Computed values

[DFT (r2SCAN)] monoclinic Ga3BN2As2 (Cm), neutral N_{B} center, supercell of 32 atoms (remark: doubtful: the result may have an error that comes from the set-up or the analysis): average nearest-neighbor outward relaxation at the defect site = 0.159 Å
[DFT (r2SCAN)] Ag2TeSeS (Cm): mean nearest-neighbour distance of Te = 2.500 Å, mean nearest-neighbour distance of Se = 2.402 Å